Simulation summary

crystal  symmetry  case  theory  result
Dy2TeS2  Immm  -  r2SCAN  formation enthalpy -2.17 eV/atom
ZnTi4N3 (zinc titanium nitride)  P6_3/mmc  -  r2SCAN  bulk modulus B 201 GPa
Ag16Cu8MoP7Se32  P1  -  r2SCAN  bulk modulus B 41 GPa
YPdCu  Pmma  (013) surface  r2SCAN  specific surface energy 1.24 J/m²
intermetallic MoZnAl2  I4/mmm  (100) surface plane  r2SCAN  WF 4.38 eV
Sc3Rh3SiP2  P-62m  -  r2SCAN  formation enthalpy -1.39 eV/atom
RhSiS3  R-3  -  r2SCAN+rVV10  V/N 18.4 A^3/atom
Lu4GeSe3  I4/mmm  (100) surface plane  r2SCAN  specific surface energy 0.67 J/m²